Computed values

crystal  system  method  remark  result
amorphous Si3N4 with areal densities of 4.3 × 10¹⁴ NH2/cm² and 4.3 × 10¹⁴ NH/cm²  surface N atom (bonded to 2 H and Si, and to Sn of the adsorbate; donating 2 H bonds to N; 0.9 Å below the adsorbate-free surface's top heavy atom) beside intact adsorbed Sn(NMe2)4, surface coverage 0.86 nm⁻²  r²SCAN on r²SCAN+rVV10 geometries  one small patch, and a learned potential made the glass; the surface is metastable, as it has a lower form; partly dissociated, with a bond stretched by over 18%; a bond of the surface opens  Bader charge of N (ground state) -1.70 e; Bader charge of N (with the core hole, counting its charge) -1.48 e
α-cristobalite SiO2(101) with 4.9 single silanols per nm²  N atom (in C7H11NZr; bonded to 2 C and Zr; accepting an H bond from O) of the adsorbed product of the step O-Zr(C5H5)(NMe2)2* + H → O-Zr(C5H5)(NMe2)* + HNMe2 (earlier: ZrCp(NMe2)3 binds at O-H and loses NMe2 as HNMe2), coverage 0.61 per nm²  r²SCAN on r²SCAN+rVV10 geometries  the product may have lower forms  Bader charge of N (ground state) -1.27 e; Bader charge of N (with the core hole, counting its charge) -1.21 e; adsorbate's gain of Bader electrons with the core hole (which overstates the charge transfer) 0.17